Calculated properties

[DFT-r2SCAN] Sr7Ti9P4O16 [P4/mmm]: cell volume per atom = 13.9 A^3/atom
[r²SCAN+rVV10] orthorhombic CsSrPSeS₃ [Pnma, no. 62]: cell volume per atom = 28.8 A^3/atom